{"compound": "PdBiPo", "space_group": "P213, #198", "method": "r2SCAN+rVV10", "formation enthalpy [eV per atom]": -0.27}
{"compound": "YSbBr6", "space_group": "P-31m, #162", "method": "HSE06+D3", "formation enthalpy [eV per atom]": -1.29}
{"compound": "PbGeO3", "space_group": "Pm-3m", "method": "r²SCAN", "formation enthalpy [eV per atom]": -1.47}
{"compound": "indium chloride (InCl)", "space_group": "Cmcm, #63", "method": "HSE06+D3", "formation enthalpy [eV per atom]": -0.89, "experimental value": "InCl (P213): formation enthalpy -186.2 kJ/mol (298.15 K)"}